First-principles data

When a threefold-coordinated Si with two C and one N neighbours and an unpaired dangling bond, near the nitrided SiO2/4H-SiC(11-20) interface (0.6 Å into the 4H-SiC from interface 1, total charge 0, reaction: Si-H + H′2 → Si-H′ + HH′) is calculated with HSE06 (remark: one path at one site in one model; an end point may not be fully relaxed; the path dips below its start; this method missed its lab check), the E_rel of the initial state (ref. charge-neutral passivated site alone and free H₂) is 0.53 eV.
When a Si dangling bond (backed by two O and one Si) near the interface of SiO2 on Si(110) (1.4 Å into the amorphous SiO2 from interface 1, total charge 0, reaction: Si-H + H′2 → Si-H′ + HH′) is calculated with r²SCAN+rVV10 (remark: one path at one site in one model; the same calculation in HSE06 missed its lab check), the E_rel of the initial state (ref. charge-neutral passivated site alone and free H₂) is 0.37 eV, the energy of the transition state with respect to a lone neutral passivated site and a free H₂ molecule is 2.30 eV and the final-state energy minus the summed energies of the separate neutral passivated site and gas-phase H₂ molecule is -0.06 eV.
We ran r2SCAN on an O dangling bond (backed by one Si) near the interface of SiO2 on Si0.75Ge0.25(001) strained to Si (5.3 Å into the amorphous SiO2 from interface 1, total charge 0, reaction: O-H + H′2 → O-H′ + HH′) (remark: one path at one site in one model; the reactants have a lower arrangement; the same calculation in HSE06 missed its lab check) and found that its E_rel of the initial state (ref. charge-neutral passivated site alone and free H₂) is 0.14 eV.